Simulation summary

Formula  Case  Functional  Remark  ⁷¹Ga NMR quadrupolar coupling parameter C_Q [MHz]  Quadrupolar asymmetry parameter η_Q
amorphous multicomponent oxide with In, Ga and Zn cations in a mole ratio of 1:4:1  Ga atom (bonded to 5 O; 2.74 Å from the defect) at interstitial H (charge -1; as a hydroxyl; nearest metals Ga at 2.3 Å, Ga at 2.5 Å, Ga at 2.5 Å, Ga at 2.6 Å and Ga at 2.7 Å)  DFT (r2SCAN)  such values missed their lab check; a learned potential made the glass; it may ionize in a larger cell; metals trap two of the electrons, and in HSE06 such forms are almost never as stable as charge +1  -12.0  0.60